Computed values

Crystal; Space group; Theory; Result
C7H18Br2N4OPdS; No. 2; r2SCAN+rVV10; "electron effective mass me* at 5° from c 7.5 m₀; electron effective mass me* at 7° from a 8.9 m₀"
MgInSn2; No. 123; DFT-r2SCAN; "spectral width of the indefinite-permittivity range 0.00 eV; mean interband ε″ (800–2500 nm) 54"
CsRb2WCl8; No. 2; r2SCAN+U+rVV10 shifted to the HSE06 gap; "long-wavelength refractive index 1.90; clamped-ion dielectric permittivity ε(∞) 3.60; refractive index n (λ = 589 nm) 1.99; birefringence Δn at long wavelengths 0.062; birefringence (λ = 589 nm) 0.116; direct absorption onset at α = 1 μm⁻¹ 1.49 eV"
Y3BBi; No. 65; r2SCAN+rVV10; net spin moment μS from a spin-orbit calculation 0.61 μB per formula unit
MgCo2Ga; P4/mmm; DFT-r2SCAN; "3d-projected electron count per Co site in the occupied bands 8.0; EF-referenced center of mass of the occupied Co 3d partial DOS -1.70 eV; 4s-projected electron count per Ga site in the occupied bands 1.2; EF-referenced center of mass of the occupied Ga 4s partial DOS -7.11 eV; 4p-projected electron count per Ga site in the occupied bands 2.7; EF-referenced center of mass of the occupied Ga 4p partial DOS -3.74 eV"
TiCoPdZn; No. 99; DFT-r2SCAN; "shortest Ti–Co distance 2.54 Å; shortest Co–Zn distance 2.57 Å; shortest Pd–Zn distance 2.65 Å"
Na3Mn2TiSe6; No. 12; DFT-r2SCAN; "local magnetic moment on Mn 4.17 μB; local magnetic moment on Ti 0.26 μB"
HfNi15Zn4; No. 123; DFT-r2SCAN; "mean Bader atomic volume of hafnium 11.7 Å³; mean Bader atomic volume of nickel 11.5 Å³; mean Bader atomic volume of zinc 10.5 Å³"
TlPdAuCl6; Cm; r2SCAN+rVV10 shifted to the HSE06 gap; "calculated absorption edge offset above Eg 0.02 eV; direct absorption onset at α = 10 μm⁻¹ 1.44 eV; direct absorption coefficient at 589 nm 4.7 per μm; theoretical maximum power conversion efficiency of a 0.5 μm thick solar cell from direct absorption 32.0 %"
Sc2HfNi4Ge2Si2; No. 71; DFT-r2SCAN; "shortest Ni–Si distance 2.34 Å; shortest Ni–Ge distance 2.41 Å; shortest Hf–Ge distance 2.72 Å; shortest Sc–Ni distance 2.74 Å"
Sr2PrPaBi4; No. 10; r2SCAN+rVV10; "electron m* (∥ b) 1.3 m₀; effective mass mn* for electrons 9° away from [101] 1.8 m₀; effective mass mn* for electrons 10° away from [10−1] 6.7 m₀"
Y5PTe5; C2/m; r2SCAN+rVV10; "bare conduction-electron plasma energy Ep 3.29 eV; minimum Drude plasma frequency over polarization directions 2.90 eV; lowest plasmon energy 1.30 eV; photon-energy span of the clear window above the plasmon 0.44 eV; percentage of solar radiation absorbed by an opaque slab 68 %; luminous transmittance of a 10 nm thick film 66 %"